Computed values

r²SCAN gives Zr$_4$AgZn in P4/mmm, No. 123 an elastic modulus c$_{11}$ of 158 GPa, an elastic modulus c$_{12}$ of 64.9 GPa, an elastic modulus c$_{13}$ of 92.6 GPa, an elastic modulus c$_{33}$ of 128 GPa, an elastic modulus c$_{44}$ of 68.4 GPa and an elastic modulus c$_{66}$ of 39.4 GPa.
r2SCAN+U+rVV10 predicts that CsCr(NH$_3$)$_6$(ClO$_4$)$_2$Cl$_2$ in R-3, No. 148 has an elastic modulus c$_{11}$ of 27.5 GPa, an elastic modulus c$_{12}$ of 18.3 GPa, an elastic modulus c$_{13}$ of 16.4 GPa, an elastic modulus c$_{33}$ of 47.4 GPa, an elastic modulus c$_{44}$ of 11.7 GPa and an elastic modulus c$_{14}$ of 1.4 GPa.
r²SCAN gives Sr$_2$Pd$_5$Zn$_5$ in Pmmm, No. 47 an elastic modulus c$_{11}$ of 182 GPa, an elastic modulus c$_{12}$ of 75.2 GPa, an elastic modulus c$_{13}$ of 78.4 GPa, an elastic modulus c$_{22}$ of 132 GPa, an elastic modulus c$_{23}$ of 58.2 GPa and an elastic modulus c$_{33}$ of 126 GPa.
r²SCAN gives Hf$_7$P$_4$ in C2/m, No. 12 an elastic modulus c$_{46}$ of 6.3 GPa.